Al2AsSb (P-4m2)
functional: RPBE
hole effective mass (harmonic mean over directions): 0.178 m₀
Voigt–Reuss–Hill shear modulus: 33.43 GPa
VRH-averaged elastic modulus E: 83.05 GPa
elastic stiffness c11: 105.2 GPa
elastic stiffness c12: 18.48 GPa

PbHgS2 (P3m1, No. 156), cell parameters taken from PbCdS2
functional: r²SCAN
hole effective mass (harmonic mean over directions): 0.693 m₀

Al6P2AsSb3 (Pmm2)
functional: GGA-PBEsol
hole effective mass (harmonic mean over directions): 0.236 m₀
Voigt–Reuss–Hill shear modulus: 34.45 GPa
VRH-averaged elastic modulus E: 87.97 GPa
ν (Hill average): 0.277
H_V (empirical estimate): 5.202 GPa

MoS2, sheet, biaxial in-plane strain ε = +2.4%
functional: RPBE
hole effective mass (harmonic mean over directions): 1.543 m₀
strain energy: 16.31 meV per atom
mean normal membrane stress (tension positive): 3.482 N/m